Calculated properties

KFeSSe in Cc
functional: DFT (PBE)
remark: not the ground state
a: 7.173 Å
unit-cell edge length b: 11.55 Å
lattice parameter c: 5.484 Å
mass density: 3.260 g/cc
mean nearest-neighbor separation: 2.510 Å
conventional-cell β: 112.6 degrees

hexagonal ordered Ge1.5Si1.5N4 in P-6, hexagonal
functional: DFT (PBE)
a: 7.886 Å
lattice parameter c: 3.015 Å
mass density: 4.236 g/cc
mean nearest-neighbor separation: 1.775 Å
shortest bond length from Si to its first coordination sphere: 1.742 Å
maximum first-shell bond length around silicon: 1.766 Å

rhombohedral Cs2ZnSeSO6 in R3m, rhombohedral
functional: DFT (PBEsol)
a: 5.528 Å
lattice parameter c: 21.00 Å
mass density: 4.823 g/cc
mean nearest-neighbor separation: 1.944 Å

trigonal HfZr2VS8 in P3m1, trigonal
functional: rev-vdW-DF2
a: 3.561 Å
lattice parameter c: 22.92 Å
mass density: 4.410 g/cc
mean nearest-neighbor separation: 2.515 Å

rhombohedral CaCo4O8 in R-3m, rhombohedral
functional: DFT (PBEsol)
a: 5.577 Å
lattice parameter c: 16.16 Å
mass density: 4.622 g/cc
mean nearest-neighbor separation: 1.907 Å

orthorhombic Ta2GeTe in Imm2, orthorhombic
functional: DFT (PBEsol)
a: 3.526 Å
unit-cell edge length b: 3.613 Å
lattice parameter c: 11.91 Å
mass density: 12.30 g/cc
mean nearest-neighbor separation: 2.657 Å
shortest bond length from Ge to its first coordination sphere: 2.604 Å

orthorhombic VGeSi in Fdd2, orthorhombic
functional: DFT (r2SCAN)
a: 4.639 Å
unit-cell edge length b: 8.482 Å
lattice parameter c: 8.227 Å
mass density: 6.223 g/cc
mean nearest-neighbor separation: 2.500 Å
shortest bond length from Ge to its first coordination sphere: 2.490 Å

SiGe in P21/m, -2% biaxial strain in the (001) plane
functional: DFT (PBEsol)
a: 5.423 Å
unit-cell edge length b: 3.845 Å
lattice parameter c: 7.933 Å
mass density: 4.045 g/cc
mean nearest-neighbor separation: 2.356 Å
shortest bond length from Si to its first coordination sphere: 2.336 Å

monoclinic NbW2Mo3 in C2/m, monoclinic
functional: DFT-LDA
a: 9.941 Å
unit-cell edge length b: 3.137 Å
lattice parameter c: 6.283 Å
mass density: 13.39 g/cc
mean nearest-neighbor separation: 2.702 Å
conventional-cell β: 108.7 degrees

wurtzite CuH
functional: DFT (PBEsol)
a: 2.828 Å
lattice parameter c: 4.502 Å
mass density: 6.878 g/cc
mean nearest-neighbor separation: 1.717 Å
shortest bond length from H to its first coordination sphere: 1.717 Å
maximum first-shell bond length around hydrogen: 1.720 Å
experiment: a = 2.89, c = 4.61 Å (wurtzite, X-ray and neutron diffraction), density = 6.39 g/cm³ (wurtzite)

monoclinic LiCuV3O7 in P2_1/m, monoclinic
functional: PBE+U
a: 7.576 Å
unit-cell edge length b: 3.806 Å
lattice parameter c: 9.380 Å
conventional-cell β: 97.70 degrees

trigonal CaAgNiF6 in P-31c, trigonal
functional: PBE+U
a: 5.522 Å
lattice parameter c: 9.739 Å

SnGe2Te2Se in P1
functional: DFT (PBEsol)
a: 7.223 Å
unit-cell edge length b: 7.237 Å
lattice parameter c: 7.433 Å
mass density: 6.220 g/cc
mean nearest-neighbor separation: 2.743 Å

Mg2CoSi2O7 in P-421m
functional: PBE+U
a: 7.614 Å
lattice parameter c: 5.002 Å

orthorhombic GeHfO4 in Cmmm, orthorhombic
functional: DFT (PBE)
a: 6.564 Å
unit-cell edge length b: 6.700 Å
lattice parameter c: 3.074 Å
mass density: 7.743 g/cc
mean nearest-neighbor separation: 1.959 Å

trigonal PbZrNAs in P3m1, trigonal
functional: DFT (PBE)
a: 3.492 Å
lattice parameter c: 8.752 Å
mass density: 6.960 g/cc
mean nearest-neighbor separation: 2.479 Å